Simulation summary

According to TASK on r²SCAN+rVV10 geometries, FE Hf$_{0.5}$Zr$_{0.5}$O$_2$(111) (Pca2_1) between (111)-oriented rhodium plates with no voltage across them (6 cation planes thick, ordered alloy, fcc Rh strained to fit the film, abrupt single-domain model, polarization counted from cubic fluorite, with 1/2 H added for each outermost cation at its top interface, polarized toward the top interface) (remark: the same calculation in HSE06 missed its lab check) has an electron barrier (interface that the polarization points away from) of 2.46 eV, an electron barrier (interface that the polarization points toward) of 2.57 eV, a hole barrier (interface that the polarization points away from) of 2.86 eV and a hole barrier (interface that the polarization points toward) of 2.76 eV.
At the DD-PBE0 on HSE06 geometries level, Mn on B's site in BN [F-43m] (charge +2, spin 1, about Td symmetry, nucleus: B with 4 N at 1.56 to 1.57 Å, 3.63 Å from the atom with the most spin, mean of 6 alike) shows an isotropic ¹¹B hyperfine coupling a of 0.26 MHz, an axial ¹¹B hyperfine coupling b (A∥ = a + 2b) of 0.62 MHz, a quadrupole coupling eQVzz/h of ¹¹B of -0.25 MHz and a net spin on the atom (in its Voronoi cell) of 0.000 electrons.
At the DD-PBE0 on HSE06 geometries level, interstitial W in wurtzite GaN [P63mc] (charge +2, spin 1, about Cs symmetry, nucleus: Ga with 3 N at 1.87 to 2.09 Å, 1 W at 2.38 Å and 5 Ga at 2.45 to 2.72 Å, part of the defect, 2.38 Å from the atom with the most spin) (remark: the isotropic part lacks core polarization) shows an isotropic ⁶⁹Ga hyperfine coupling a of -256 MHz and an axial ⁶⁹Ga hyperfine coupling b (A∥ = a + 2b) of -5.70 MHz.
According to DD-r²SCAN, Lu on Hf's site next to Y on Hf's site in monoclinic HfO2 [P21/c] (in its lowest form at each charge) (remark: the pair may not be bound; not checked against measurements) has a lowest principal value of the elastic dipole (positive if it expands the crystal) (charge -2, Fermi level at the valence band top) of 14.1 eV, a middle principal value of the elastic dipole (positive if it expands the crystal) (charge -2, Fermi level at the valence band top) of 17.4 eV and a highest principal value of the elastic dipole (positive if it expands the crystal) (charge -2, Fermi level at the valence band top) of 24.3 eV.
According to RPBE, diffusion of the interstitial H along the coincidence interface of C54 TiSi2(001) with Si-terminated 3C-SiC(111) (matched at 3:7 surface cells, rotated by 10.7°, SiC strained by 1.6% and 1%, with a the shortest axis and c the longest) (remark: the same calculation in r2SCAN missed its lab check; an idealized interface) has a migration barrier (along [110]) of 0.75 eV, a migration barrier (in the plane, perpendicular to [110]) of 0.75 eV, a migration barrier in the easiest direction minus the bulk's of 0.37 eV and a migration barrier in the easiest direction minus the bulk's, plus the segregation energy of 0.06 eV.
According to r²SCAN with a full core hole, an O atom (neighbours Zn at 1.90 Å (which has 4 O), Zn at 1.93 Å (4 O), In at 2.14 Å (5 O)) in amorphous mixed oxide of indium, gallium and zinc in the atomic proportions 1:1:2 (sample 5, generated by quenching, no defect introduced, smeared by 1 eV, energy axis anchored to the peak position measured for ZnO) (remark: such values missed their lab check; a learned potential made the glass) has an onset of the O K-edge absorption (where the cross-section reaches 0.25 Mb) of 531.20 eV, a centroid of the O K-edge absorption (over 528 to 548 eV) of 538.22 eV, a peak energy of the O K-edge absorption (1st of 3 peaks) of 534.3 eV, a peak energy of the O K-edge absorption (2nd of 3 peaks) of 537.0 eV and a peak energy of the O K-edge absorption (3rd of 3 peaks) of 543.8 eV.
At the RPBE//rev-vdW-DF2 level, the dissociation of adsorbed Si$_2$Cl$_6$ into adsorbed SiCl$_2$SiCl$_3$ and Cl on CO-precovered Ni/Si-terminated NiSi(111) (6.9 CO/nm²) (slab cell with a surface area of 1.16 nm²) (remark: the surface itself rearranges; the barrier may be too low, as DFT didn't follow the whole path; the reactant is unbound in this method, so this means little) shows an activation barrier from the adsorbed reactant of 1.72 eV.
At the r²SCAN+rVV10 level, a shorted capacitor of wurtzite Al0.67Sc0.33N (0001) between VN(001) electrodes (8 cation planes thick, ordered alloy with zigzag chains of the rarer cation, rock-salt VN strained to fit the film, abrupt single-domain model, at the interface that the polarization points away from) (remark: not checked against measurements) shows a distance from the film's outermost cations to the electrode's first plane of 2.62 Å, a buckling of the electrode's first plane of 0.39 Å, a Bader charge of the nearer half of the electrode of 1.97 e/nm², a mean Bader charge of the film's outermost N of -2.01 e and a greatest height of the film's N beyond its outermost cations of 0.61 Å.
According to PBEsol, site-exchange disorder in intermetallic Sc$_2$Al [P6$_3$/mmc] (long-range atomic order 0.76, ordered limit 1, random limit 0) has a root-mean-square displacement of the atoms from their lattice sites of 0.29 Å and a largest principal strain against the perfect crystal at equal volume (in any cell, uncertain by up to 2 points) of 1.1 %.
At the r2SCAN level, an O atom (bonded to 3 In and 1 Zn; 3.86 Å from the defect) at an O vacancy (charge 0; the missing O was bonded to 2 In and 2 Zn; nearest metals In at 1.3 Å, Zn at 2.1 Å, In at 2.4 Å, Zn at 3.1 Å and Zn at 3.1 Å) in amorphous mixed oxide of indium, gallium and zinc in the atomic proportions 2:1:3 (remark: not checked against measurements; a learned potential made the glass; with the core hole its sign may differ) shows an initial-state O 1s binding-energy shift (relative to its element's mean in the defect-free film) of 0.08 eV and an initial-state O 1s binding-energy shift (relative to the same atom without the defect) of 0.12 eV.
At the r²SCAN+rVV10 level, Pca2₁ HfO$_2$ with Sc on 6.25% and Mo on 3.12% of the cation sites (no applied stress, random alloy modelled by one Hf$_{29}$Sc$_2$MoO$_{64}$ SQS, single-domain, axis convention: 1 the longest axis, 3 parallel to P on the fluorite-referenced branch) (remark: not checked against measurements) shows a piezoelectric constant d33 of -2.1 pm/V, a piezoelectric constant d31 of -3.9 pm/V, a piezoelectric constant d32 of -2.0 pm/V, a piezoelectric constant d15 of -3.2 pm/V, a piezoelectric constant d24 of 7.0 pm/V and a piezoelectric constant d33,f of a clamped film (along c) of -3.77 pm/V.
According to r²SCAN-D4/SMD//B3LYP-D4, the aqueous-phase reaction in which HO$_2$⁻ oxidizes the Ge-Ge bond of the germanium model cluster Ge(GeH$_3$)(OH)F-GeH$_3$ (stepwise oxidative pathway, 1 M etchant, 3 added explicit waters) (remark: this method missed its lab check) has a Gibbs energy of the reactant complex relative to the separated reactants (25 °C) of -7.4 kJ/mol, a Gibbs energy of the first transition state relative to the separated reactants (Ge-O forms, 25 °C) of 15.4 kJ/mol, a Gibbs energy of the intermediate relative to the separated reactants (adduct, 25 °C) of -18.5 kJ/mol, a Gibbs energy of the second transition state relative to the separated reactants (Ge-O forms, Ge-Ge breaks and O-O breaks, 25 °C) of 9.2 kJ/mol and a Gibbs energy of the product complex relative to the separated reactants (25 °C) of -386.6 kJ/mol.
According to ωB97M-V/C-PCM//B3LYP-D4, hydrolysis of the Ti-O bond of TiF$_3$-OSi(OH)$_3$ under acidic conditions with H$_3$O⁺ in aqueous solution (cluster model of a silicate of Ti) (3 additional explicit water molecules, 1 M etchant, hydrolysis) (remark: this method missed its lab check; the metal has fewer neighbors than in many solids, so may react far more easily than its film; the metal may hold too few waters; ωB97M-V's barriers on metals are below measured ones; forms with a further bridge, which can be much lower, were left out) has a Gibbs energy barrier at 25 °C (largest rise from the reactants or any minimum reached first) of 52.9 kJ/mol and a log10 of the Eyring rate per bond in s⁻¹ (25 °C, 1 mol/L of etchant) of 3.5.
At the PBEsol level, W-segregated Cu(111)/Ti(0001) coincidence interface (0.66 nm² of interface per solute atom, supercell with 4:3 surface cells, rotation angle 30°, in-plane strains in Ti of -0.6% and -0.6%) (remark: the same calculation in r2SCAN missed its lab check; an idealized interface, with no sites tried inside the Ti; the conductor would break within itself first) shows a Rice-Wang change in the work of separation per solute atom (negative if embrittling) (solute on the Ti fracture surface) of 1.27 eV.
According to HSE06 on r²SCAN geometries, an O atom (bonded to 4 In at 2.09 to 2.18 Å) in amorphous In-Zn-O with In:Zn = 5:1 (pristine structure from quench run 3) (remark: such values missed their lab check; a learned potential made the glass) has a quadrupole coupling C_Q of ¹⁷O of 2.19 MHz.
According to r²SCAN+rVV10, the band of the Si-O stretch of OH bonded to Hf and Si (one mode per cell) at the reacting site before the step O-HfCl3* + MeNH2 → O-HfCl2(NHMe)* + HCl (earlier: HfCl4 binds at O-H and loses Cl as HCl) on α-cristobalite SiO$_2$(101) slab bearing 4.9 single silanols (≡Si-OH) per square nanometer of surface (1.6 nm² per periodic cell) has a mean length of the stretching bonds of 1.675 Å and a Cartesian force constant between the bond's two atoms (along the bond) of 18.7 eV/Å².
At the r²SCAN+rVV10 level, a surface Zr atom (bonded to 6 O, and to O of the adsorbate; 1.6 Å below the adsorbate-free surface's top heavy atom) beside intact adsorbed butanal on OH-terminated m-ZrO$_2$($\bar{1}$11) (4.5 bridging OH nm⁻²) (adsorption density 0.75 nm⁻²) (remark: a bond of the surface opens) shows a shortest bond length Zr-O of 2.09 Å, a longest bond length Zr-O of 2.35 Å and a bond length Zr-O (to the adsorbate) of 2.05 Å.
At the HSE06 level, H interstitial near the amorphous Al$_2$O$_3$/amorphous SiO$_2$ interface (within amorphous Al$_2$O$_3$, 2.6 Å off interface 1, attached to 1 O in charge state q = +1, to 2 Al in charge state q = -1) (remark: one site in one model; the H stays a proton, with its electrons on the stack's own atoms; this method missed its lab check) shows an isotropic Al-27 hyperfine coupling of the atom with the most spin (charge state 0) of 1129.1 MHz.
According to r²SCAN-D4//ωB97X-D3(BJ), the reactant complex of the gas-phase abstraction Co(tmeda)Cl2 + NH2 → Co(CH3N(CH2)CH2CH2N(CH3)CH3)Cl2 + NH3 (triplet; tmeda: tetramethylethylenediamine) (remark: not checked against measurements; spin-contaminated) has an enthalpy at 298 K relative to the separated reactants of -113.8 kJ/mol.
According to ωB97M-V/SMD//B3LYP-D4, the first TS of the aqueous Ge(SiH$_3$)(OH)$_2$-SiH$_3$ + HF reaction (Ge-Si bond breaking, cluster model of SiGe) (6 further explicit waters, etchant at 1 mol/L, associative path; at this point: Ge-F forms) has a Ge-Si Wiberg bond order (bond to the leaving group) of 0.94, an intrinsic atomic orbital charge on the central Ge of 0.86 e, an intrinsic atomic orbital charge on the leaving Si of 0.43 e and a Ge-F Wiberg bond order (forming bond) of 0.09.
According to DD-PBE0 on HSE06 geometries, a pair made of Zn substituting for Sn and H in an interstitial position (Zn$_{\mathrm{Sn}}$–H$_{\mathrm{i}}$) in cassiterite (SnO$_2$) (charge 0, spin 1/2, about C1 symmetry, nucleus: Sn with 6 O at 2.05 to 2.08 Å, 4.85 Å from the atom with the most spin) (remark: the isotropic part lacks core polarization) has an isotropic ¹¹⁹Sn hyperfine coupling a of 12.0 MHz and an axial ¹¹⁹Sn hyperfine coupling b (A∥ = a + 2b) of -1.07 MHz.
According to PBEsol ΔSCF on r²SCAN+rVV10 geometries, a C atom (bonded to 3 H and C; one of 2 alike) of intact adsorbed HNEt2 on O-precovered Ru(0001) (0.25 ML, hcp sites, 2×2) (adsorption density 0.99 nm⁻²) (remark: not checked against measurements; the hole is probably overscreened in this small cell) has a core-level C 1s binding-energy shift (relative to C bonded to 3 H and C in gaseous HNEt2, after adding the adsorbate-free surface's work function) of -0.72 eV.
According to r2SCAN, the RuAl(110)/O-terminated α-quartz SiO$_2$(0001) coincidence interface with Mg substituted on Al sites (ground-state solute site, one solute per 1.26 nm² of interface, lattice-matched at 10:6 surface cells with a 0° twist, SiO$_2$ strained by 1.1% and -1%) (remark: an idealized interface, with no sites tried inside the SiO2; the partner has distorted; may not be fully relaxed; the host has moments that may be an artifact; the interface was relaxed in a higher electronic state) has a shortest Mg-O distance from the solute of 2.01 Å, a Bader charge of the Mg solute of 1.71 e and a Voronoi volume of the Mg solute of 14.5 Å³.
According to r²SCAN-D4/SMD//B3LYP-D4, the reaction SiF$_3$-OHf(OH)$_3$ + OH⁻ (aqueous Si–O cleavage, Hf silicate cluster model) (3 additional explicit water molecules, 1 M etchant, associative mechanism) (remark: this method missed its lab check; includes the metal's uptake of water; the metal may hold too few waters; forms with a further bridge, which can be much lower, were left out) has a Gibbs energy of the reactant complex relative to the separated reactants (25 °C) of -86.4 kJ/mol, a Gibbs energy of the first transition state relative to the separated reactants (Si-O forms and H transfer, 25 °C) of -66.6 kJ/mol, a Gibbs energy of the first intermediate relative to the separated reactants (adduct, 25 °C) of -99.3 kJ/mol, a Gibbs energy of the second transition state relative to the separated reactants (2 H transfers, 25 °C) of -68.0 kJ/mol, a Gibbs energy of the second intermediate relative to the separated reactants (adduct, 25 °C) of -84.3 kJ/mol and a Gibbs energy of the third transition state relative to the separated reactants (Si-O forms and H transfer, 25 °C) of -60.8 kJ/mol.
At the PBEsol + dilute-defect thermodynamics level, Ta_Al–Al_i complex in intermetallic Al$_3$Ta [I4/mmm] (lowest-energy structure identified, Al3Ti-type (D0_22) host) (remark: not checked against measurements) shows an effective (Arrhenius) formation energy at 300 °C (stoichiometric crystal) of 5.27 eV and an effective (Arrhenius) formation energy at 300 °C (0.2 at.% excess Ta) of 4.30 eV.
At the HSE06-D3//r²SCAN+rVV10 level, EtSH adsorbed on fluorinated α-Al2O3(1-102), with 8.2 terminal F and 8.2 bridging F per nm² (0.82 intact molecules per nm²) (remark: not checked against measurements; the surface is metastable, as it has a lower form; a bond of the surface opens) shows an adsorption energy (negative if bound) of -0.74 eV.
According to r2SCAN, an N vacancy with added 2 H near the interface of SiO2 on the polar faces of GaN (1.3 Å into the GaN from interface 1, the Ga face, (0001), of GaN against SiO2) (remark: one site in one model; the defect moves or rebonds away from this site; its depth differs with its charge; this method missed its lab check) has a Ga-H bond length (charge state +1) of 1.523 Å, a harmonic Ga-H stretch wavenumber (charge state +1) of 2127 cm-1, an anharmonic Ga-H stretch wavenumber (charge state +1) of 2075 cm-1, a harmonic Ga-D stretch wavenumber (charge state +1) of 1515 cm-1 and an anharmonic Ga-D stretch wavenumber (charge state +1) of 1489 cm-1.
At the HSE06 ΔSCF on HSE06+D3(BJ) geometries level, an added Cl atom (bonded to 2 Hf at 2.44 to 2.74 Å with an angle of 94°; 1.0 Å into the amorphous HfO2 from the interface) at an O dangling bond (backed by two Hf) with Cl in place of the O (charge 0; 1.0 Å into the amorphous HfO2 from the interface) in a stack of amorphous HfO$_2$/monolayer WS$_2$ stack (remark: atoms' shifts narrowly missed their lab check; one small model of the interface) shows a core-level Cl 2p3/2 binding energy (from the valence band maximum of monolayer WS2, calibrated to one measured line) of 197.15 eV.
According to a mean-field microkinetic model on RPBE//rev-vdW-DF2 (worse than guessing on published processes), thermal ALD of MoSi$_2$ on Mo/Si-terminated tetragonal MoSi$_2$(110) from MoBr$_4$, then Si$_2$H$_6$ (doses: 10 Pa for 2 s then 100 Pa for 10 s, with 5 s purges) (remark: this model missed its lab check; growth from the precursor alone may be false; self-limited growth; the amount may depend on the film's assumed reach) has a net Mo growth per cycle (300 °C) of 11 atoms/nm², a net Si growth per cycle (300 °C) of 22 atoms/nm², a net Mo growth per cycle (400 °C) of 17 atoms/nm² and a net Si growth per cycle (400 °C) of 33 atoms/nm².
According to r2SCAN, an In atom (neighbours O at 2.01, 2.05, 2.05 and 2.14 Å; nearest metal Ga at 3.25 Å; 2.36 Å from the defect) at an O vacancy (charge +2; the missing O was bonded to 3 In; nearest metals In at 2.2 Å, In at 2.4 Å, In at 2.7 Å, Ga at 2.8 Å and Zn at 3.3 Å) in amorphous mixed oxide of indium, gallium and zinc in the atomic proportions 2:3:1 (remark: such values missed their lab check, which had only other elements; a learned potential made the glass) has a quadrupole coupling C_Q of ¹¹⁵In of 300 MHz and a field-gradient asymmetry η of 0.41.
According to r²SCAN+rVV10, the reaction Al-O + H2 → Al-H + H-O of one molecule with one Al-O bond in amorphous-phase HfAl$_2$O$_5$ (one site chosen for a low-lying TS, d(Al–O) = 1.66 Å, ∠Al–O–Al = 139°, 4 O on the attacked Al, 2 Al on the leaving O) (remark: a learned potential made the glass) has a theoretical gap of the cell at Γ (before the molecule comes) of 4.47 eV and a theoretical gap of the cell at Γ (with the molecule beside it, before it reacts) of 4.55 eV.
At the r²SCAN+rVV10 level, GaSe 4-layer slab, AbbA/BccB/CaaC/BccB stacking (stacking listed bottom to top, anions in uppercase) (remark: not checked against measurements) shows a share of the conduction band minimum on layer 1 from the bottom of 20 %, a share of the conduction band minimum on layer 2 from the bottom of 32 %, a share of the conduction band minimum on layer 3 from the bottom of 30 % and a share of the conduction band minimum on layer 4 from the bottom of 18 %.